{"compound": "bare wurtzite ZnO(10-10)", "system": "ordered monolayer of the phosphonic acid C11H25O3P (R-PO(OH)2 → RPO3H* + H*, R = undecyl, H* on a surface anion), 3.98 molecules per nm², 2 per cell", "method": "r2SCAN+rVV10 on rev-vdW-DF2 geometries", "remark": "this kind of calculation missed its lab check; such changes were mostly too negative; a proton has passed between the heads, so the equation gives their average form", "change in work function after coating, taken as the vacuum-level step with band bending neglected [eV]": -0.17}
{"compound": "titanium carbide (TiC)", "space_group": "#225", "system": "vacancy-assisted indium migration, on C's site, paired with a vacancy of C", "method": "PBEsol on r2SCAN geometries", "remark": "the same calculation in r2SCAN missed its lab check", "Q at fixed vacancy concentration [eV]": 2.95}
{"compound": "adsorbate-free Re(0001) surface", "system": "ordered monolayer of the amine C8H19N (R-NH2 → RNH2*, R = octyl), 3.81 molecules per nm², 1 per cell", "method": "optB88-vdW on rev-vdW-DF2 geometries", "remark": "not checked against measurements", "SAM formation energy per molecule vs the unfunctionalized surface and gas-phase precursor (negative if exothermic) [eV]": -1.90}
{"compound": "initially bare rutile SnO2(110), after replacing 2.3 O per nm² by 2 F each", "system": "reaction O(surface) + 2 HF(g) → 2 F(surface) + H2O(g), 1.29 nm² cell", "method": "(RPA+rSE)@PBEsol//r2SCAN+rVV10", "remark": "not checked against measurements; sensitive to the slab's thickness", "average reaction energy from zero to this coverage [eV]": -1.91}
{"compound": "In dangling bond (backed by two P and one O) with Mg in place of the In near the interface of Al2O3 on In-terminated InP(001)", "system": "0.4 Å into the InP from interface 1, the upper cation-terminated (001) face of InP against Al2O3", "method": "r²SCAN", "remark": "one site in one model; shallow levels aren't counted", "charge state stable throughout the band gap of InP [e]": 0.00}
{"compound": "F-covered α-quartz SiO2(0001) (9.7 F nm⁻²) with 2.8 HF nm⁻² adsorbed", "system": "1.44 nm² cell", "method": "r2SCAN+rVV10", "remark": "a rebuilt layer, which a real surface needn't reach; from a provisional projection", "bond-averaged H-O ICOHP for added H atoms with O coordination number 1 [eV]": -9.26, "average H–O ICOBI of added H atoms coordinated to 1 O": 0.77}
{"compound": "Ta", "space_group": "#229", "system": "Ta-site Cr impurity at the screw dislocation (b = 1/2⟨111⟩), Burgers vector 1/2⟨111⟩, line along ⟨111⟩, one defect per 8.5 Å of line", "method": "PBEsol", "distance between Cr and its closest neighboring atom in the bulk [angstrom]": 2.75, "Löwdin charge of Cr in the bulk [e]": 0.34}
{"compound": "a-HfO2-coated a-InGa3Zn2O8", "system": "O atom (bonded to 1 Zn at 1.98 Å and 2 Hf at 1.98 to 2.08 Å; 2.8 Å from the defect's centre; 1.0 Å into the amorphous HfO2 from the interface) at an O vacancy with added 2 F (charge 0; 1.4 Å into the amorphous InGa3Zn2O8 from the interface) in a stack", "method": "PBEsol ΔSCF on HSE06 geometries", "remark": "atoms' shifts narrowly missed their lab check; one small model of the interface; includes a wider rearrangement of the stack", "change in the same atom's O 1s binding energy on introducing the defect [eV]": -0.45, "contribution of initial-state effects to the oxygen 1s XPS shift compared with the same atom without the defect [eV]": -0.48, "final-state (screening) contribution to the O 1s binding energy shift relative to the same atom in the defect-free structure [eV]": 0.03}
{"compound": "sapphire (Al2O3)", "system": "phosphorus at an interstitial site, charge -1, no free-carrier scattering, 1e20 defects/cm³, averaged over directions", "method": "PBEsol (partly with r2SCAN force constants) + T-matrix and Boltzmann transport", "remark": "the same calculation in r2SCAN missed its lab check on dopants that give free carriers; the defect's scattering is probably a little low", "relative reduction in κph (300 K) [%]": 36, "additional thermal resistivity at 300 K [m K/kW]": 16}
{"compound": "wz-CdS (P6_3mc) with Al substituting on 6.25% of the Cd sites, 1.2×10²¹ cm⁻³", "system": "periodic array of neutral dopants, at the undoped r2SCAN+rVV10 lattice, no spin-orbit coupling", "method": "r²SCAN", "remark": "not checked against measurements", "rms electron–impurity matrix element times supercell volume at momentum transfer 0.47 Å⁻¹, 0.85 eV from the band edge [eV Å³]": 67}
{"compound": "ligand redistribution ScBr3(g) + SiH2I2(g) → ScBr2I(g) + SiH2BrI(g)", "method": "ωB97X-D3(BJ)", "ΔSr(T = 298 K, P = 1 bar) [J/(mol K)]": 14.2, "zero-point energy difference (products minus reactants) [kJ mol⁻¹]": 0.6}
{"compound": "4H-SiC", "space_group": "#186", "system": "silicon-fluorine pair (Si_C–F_i), on the quasi-cubic site of C, net spin 0 μB at charge +3 and 1 μB at charge +2", "method": "HSE06", "remark": "one charge is never the lowest (negative U); from an extrapolated curve; such barriers missed their lab check, and real ones can be far lower", "Marcus activation energy for electron capture by the defect in charge state +3 [eV]": 0.07, "Marcus barrier for valence-band hole capture by the +2 charge state [eV]": 0.03}
{"compound": "N on Si's site near the interface of SiO2 on Si(001)", "system": "1.4 Å into the Si from interface 2, at a site bonded to 4 Si", "method": "HISS", "remark": "one site in one model; the same calculation in HSE06 missed its lab check", "Et − Ev (+1/0), Si [eV]": 0.27, "Et − Ev (0/-1), Si [eV]": 1.25}
{"compound": "intermetallic CuAl2", "space_group": "#140", "system": "Ru randomly substituted for Cu, 2.9 per 100 lattice sites, or 9% of the Cu sites", "method": "PBEsol", "electronic density of states at the Fermi energy, N(EF) [states/(eV atom)]": 0.35}
{"compound": "a single Sn adatom at a close-packed step of Pt(100)", "method": "RPBE", "remark": "the same calculation in r2SCAN+rVV10 missed its lab check on metal adatoms", "E_ads at the step foot (vs. free atom, negative = bound) [eV]": -5.014}
{"compound": "Ir", "space_group": "#225", "system": "decohesion at a (111) layer of osmium atoms substituting for iridium, 3.91 Os per nm² or 1 per 4 primitive cells of the plane, neutral cell, cut between atomic planes 2.22 Å apart", "method": "RPBE on rescaled r2SCAN geometries", "remark": "the same calculation in r2SCAN missed its lab check", "E_seg per Os atom (bulk → relaxed cleavage surface, negative values weaken cohesion) [eV]": 0.29, "relaxed (W_sep − W_sep,pure)/W_sep,pure [%]": 4.3}
{"compound": "gaseous Co(Me-amd)2", "system": "10 Pa in 100 Pa of N2, Me-amd: N,N'-dimethylacetamidinate", "method": "unimolecular rate theory on r2SCAN-D4//PBE0-D3(BJ)", "remark": "the same calculation in ωB97M-V missed its lab check on main-group rates; a ground state's spin is unsure", "decadic logarithm of the maximum total rate coefficient for single-step unimolecular decomposition in s⁻¹ at 100 °C": -15.4, "decadic logarithm of the maximum total rate coefficient for single-step unimolecular decomposition in s⁻¹ at 200 °C": -8.3, "decadic logarithm of the maximum total rate coefficient for single-step unimolecular decomposition in s⁻¹ at 300 °C": -3.6, "decadic logarithm of the maximum total rate coefficient for single-step unimolecular decomposition in s⁻¹ at 400 °C": -0.1}
{"compound": "amorphous In-Zn oxide (In:Zn = 1:5)", "system": "O atom (neighbours Zn at 1.98 Å (which has 4 O), Zn at 2.02 Å (4 O), In at 2.18 Å (5 O), In at 2.34 Å (5 O); 2.62 Å from the defect) at an O vacancy holding one H (charge +1; as H on metal; the missing O was bonded to 2 In and 1 Zn; nearest metals Zn at 2.0 Å, In at 2.1 Å, In at 2.5 Å, Zn at 2.8 Å and Zn at 3.2 Å)", "method": "HSE06 on r2SCAN geometries", "remark": "such values missed their lab check; a learned potential made the glass; the sign means little, as η is near 1", "C_Q(¹⁷O) [MHz]": -2.35, "electric-field-gradient (EFG) asymmetry η": 0.91}
{"compound": "an O vacancy holding one H in amorphous In-Al oxide (In:Al = 2:1)", "system": "Fermi level at the conduction band minimum, against ½O2 and ½H2", "method": "HSE06", "remark": "a learned potential made the glass; not checked against measurements; some of its traps are shallow in r2SCAN, and may ionise in a larger cell; at some sites another trap is over 1 eV lower", "site-to-site standard deviation of the formation energy in charge state -1 [eV]": 0.77}
{"compound": "V_O with 2 H added near the interface of Al2O3 on As-terminated In0.5Ga0.5As(001)", "system": "1.0 Å into the amorphous Al2O3 from interface 1, the upper As-terminated (001) face of In0.5Ga0.5As against Al2O3", "method": "HISS", "remark": "one site in one model; one charge is only metastable; the glass itself may hold the carrier; includes a wider rearrangement of the stack; the same calculation in HSE06 missed its lab check", "(0/-1) charge transition level above the VBM of In0.5Ga0.5As [eV]": 1.47, "(0/-2) charge transition level above the VBM of In0.5Ga0.5As [eV]": 0.96}
{"compound": "amorphous phase of In-Ga-Zn-O with 2:3:1 cation stoichiometry", "system": "H atom (of a hydroxyl; nearest O at 0.967 and 2.56 Å; its O has Zn at 2.01 Å (which has 5 O), Ga at 2.16 Å (5 O), In at 2.31 Å (5 O)) at interstitial H (charge -1; as a hydroxyl; nearest metals Zn at 2.4 Å, In at 2.5 Å, In at 2.5 Å, Ga at 2.7 Å and Ga at 2.7 Å)", "method": "r²SCAN", "remark": "such values missed their lab check, which had only other elements; a learned potential made the glass; metals trap two of the electrons, and in HSE06 such forms are almost never as stable as charge +1", "²H C_Q [MHz]": 0.291, "electric-field-gradient (EFG) asymmetry η": 0.02}
{"compound": "orthorhombic Hf0.5Zr0.5O2 between W(001) electrodes", "system": "O atom (bonded to 2 Hf at 2.12 to 2.26 Å and 2 Zr at 2.17 to 2.23 Å; 3.6 Å from the defect's centre; 4.1 Å into the orthorhombic Hf0.5Zr0.5O2 from the electrode's outer plane that the polarization points towards) at interstitial H (1.4 Å outside the electrode's outer plane that the polarization points towards) in a stack", "method": "PBEsol ΔSCF on r2SCAN geometries", "remark": "atoms' shifts narrowly missed their lab check; one small model of the interface", "change in the same atom's O 1s binding energy on introducing the defect [eV]": 0.05, "contribution of initial-state effects to the oxygen 1s XPS shift compared with the same atom without the defect [eV]": 0.03, "final-state (screening) contribution to the O 1s binding energy shift relative to the same atom in the defect-free structure [eV]": 0.02}
{"compound": "heavily indium-doped 4H-SiC (P6_3mc) with 0.781% carbon-site substitution (3.8×10²⁰ cm⁻³)", "system": "periodic array of neutral dopants, site beside 4 Si (hexagonal), at the undoped r2SCAN lattice, site symmetry 3m, no spin-orbit coupling", "method": "LAK on r2SCAN geometries", "remark": "not checked against measurements; another form is close in energy, and other methods may prefer it", "dopant-induced energy shift of the lowest level arising from conduction-band-edge splitting in the majority-spin channel [eV]": -0.139, "lowest majority-spin CBM sublevel spectral weight [%]": 24, "change in energy on doping of the second-lowest component of the split majority-spin conduction band edge [eV]": 0.023, "spectral weight of the second-lowest CBM-derived level (majority spin) [%]": 66}
{"compound": "indium aluminum phosphide (InAl3P4)", "space_group": "#215", "system": "chromium at an interstitial site, an ordered alloy", "method": "HSE06", "remark": "a lower state may be missing; this method missed its lab check", "lower end of the stable charge-state range [e]": 0.00}